HSE06-D3(BJ)//r2SCAN+rVV10 predicts that the reaction O-AlEt2* + N2O → O-AlEt(OEt)* + N2 (oxidant's insertion; following O-H* + AlEt3 → O-AlEt2* + C2H6; the grafted Al is bonded to one O and one OH of the surface) on α-cristobalite SiO2(101) with a single-silanol surface concentration of 4.9 × 10¹⁴ cm⁻² (1.63 nm² surface cell) has a position of the reacted slab's lowest empty electronic state relative to E_vac after release of any product gas of -1.34 eV.